According to PBE+U, CuCoGeO4 (Imma, No. 74) has a computed band gap on the k-point mesh, which may exceed the true gap (0 if below 0.1 eV) of 0.00 eV. According to PBE, Hf2Fe2In (P4/mbm, No. 127) has a computed band gap on the k-point mesh, which may exceed the true gap (0 if below 0.1 eV) of 0.00 eV. According to PBE+U, BaCr2Ga2O7 (C2/c, No. 15) has a computed band gap on the k-point mesh, which may exceed the true gap (0 if below 0.1 eV) of 1.56 eV. At the PBE level, Ca2CoGe3 (P6/mmm, No. 191) shows a computed band gap on the k-point mesh, which may exceed the true gap (0 if below 0.1 eV) of 0.00 eV. At the PBE level, Ca2MnZn2Ga9 (C222) shows a computed band gap on the k-point mesh, which may exceed the true gap (0 if below 0.1 eV) of 0.00 eV. At the PBE level, Er3MnC4 (Immm) (remark: 4f levels left out) shows a computed band gap on the k-point mesh, which may exceed the true gap (0 if below 0.1 eV) of 0.00 eV. According to PBE, Cr4Ir7Si6 (Im-3m, No. 229) has a computed band gap on the k-point mesh, which may exceed the true gap (0 if below 0.1 eV) of 0.00 eV. According to PBE+U, ordered Rb0.5K0.5VF5 (Pmc2_1, No. 26) has a computed band gap on the k-point mesh, which may exceed the true gap (0 if below 0.1 eV) of 2.21 eV. According to r2SCAN, Sr3FeCoO6 (R-3c, No. 167) has a computed band gap on the k-point mesh, which may exceed the true gap (0 if below 0.1 eV) of 1.43 eV. At the PBE+U level, AgMnNbO4 (P4122) shows a computed band gap on the k-point mesh, which may exceed the true gap (0 if below 0.1 eV) of 1.84 eV. According to r2SCAN, zircon-type dysprosium vanadate (remark: 4f levels left out) has a computed band gap on the k-point mesh, which may exceed the true gap (0 if below 0.1 eV) of 3.07 eV. At the r2SCAN level, FeZn2As2O8 (P2_1/c, No. 14) shows a computed band gap on the k-point mesh, which may exceed the true gap (0 if below 0.1 eV) of 0.00 eV. At the r2SCAN level, BaCuCoF7 (C2, No. 5) shows a computed band gap on the k-point mesh, which may exceed the true gap (0 if below 0.1 eV) of 0.60 eV. According to PBE+U, Tl2CrI6O18 (R-3) has a computed band gap on the k-point mesh, which may exceed the true gap (0 if below 0.1 eV) of 0.74 eV. At the PBE+U level, Mg2NiNb2O8 (C2/c, No. 15) shows a computed band gap on the k-point mesh, which may exceed the true gap (0 if below 0.1 eV) of 3.32 eV. At the PBE level, MgTm4Fe (F-43m, No. 216) (remark: 4f levels left out) shows a computed band gap on the k-point mesh, which may exceed the true gap (0 if below 0.1 eV) of 0.00 eV. According to PBE, eta-W3Mn3C has a computed band gap on the k-point mesh, which may exceed the true gap (0 if below 0.1 eV) of 0.00 eV. According to PBE+U, PtNiV2O6 (Pbam, No. 55) has a computed band gap on the k-point mesh, which may exceed the true gap (0 if below 0.1 eV) of 0.00 eV. At the PBE+U level, YCr4Ni3O12 (Im-3, No. 204) shows a computed band gap on the k-point mesh, which may exceed the true gap (0 if below 0.1 eV) of 0.25 eV. At the PBE+U level, Ca2FeB2O6 (P2_1/c, No. 14) shows a computed band gap on the k-point mesh, which may exceed the true gap (0 if below 0.1 eV) of 3.75 eV. At the PBE level, Ti4CoNi (F-43m, No. 216) shows a computed band gap on the k-point mesh, which may exceed the true gap (0 if below 0.1 eV) of 0.00 eV. According to r2SCAN, Mn9Co2ZnO16 (C2, No. 5) has a computed band gap on the k-point mesh, which may exceed the true gap (0 if below 0.1 eV) of 0.76 eV. At the r2SCAN level, KZnCrF6 (Imma, No. 74) shows a computed band gap on the k-point mesh, which may exceed the true gap (0 if below 0.1 eV) of 2.51 eV. At the r2SCAN level, GeV2O4 (I212121) shows a computed band gap on the k-point mesh, which may exceed the true gap (0 if below 0.1 eV) of 0.00 eV. At the PBE level, Ca2Fe2Ge (C2) shows a computed band gap on the k-point mesh, which may exceed the true gap (0 if below 0.1 eV) of 0.00 eV. According to PBE+U, Na3V3O8 (P-3m1, No. 164) has a computed band gap on the k-point mesh, which may exceed the true gap (0 if below 0.1 eV) of 1.89 eV. At the r2SCAN level, KLaCrO4 (Cmme, No. 67) shows a computed band gap on the k-point mesh, which may exceed the true gap (0 if below 0.1 eV) of 0.00 eV. At the PBE+U level, LiMg3Gd4Cd4 (Amm2, No. 38) shows a computed band gap on the k-point mesh, which may exceed the true gap (0 if below 0.1 eV) of 0.00 eV. According to PBE+U, Mg16Eu2Pt7 (Cmmm, No. 65) has a computed band gap on the k-point mesh, which may exceed the true gap (0 if below 0.1 eV) of 0.00 eV. According to r2SCAN, CsMn2O3 (R-3m) has a computed band gap on the k-point mesh, which may exceed the true gap (0 if below 0.1 eV) of 0.00 eV. According to PBE+U, MnFeAlO4 (Pnma, No. 62) has a computed band gap on the k-point mesh, which may exceed the true gap (0 if below 0.1 eV) of 1.57 eV. At the PBE+U level, TbGdNi2B8 (I4/mmm, No. 139) (remark: 4f levels left out) shows a computed band gap on the k-point mesh, which may exceed the true gap (0 if below 0.1 eV) of 0.00 eV.